InGa2AlS6 [R3, No. 146] was studied in revPBE+D3(BJ), where its mean atomic volume equals 18 Å³/atom.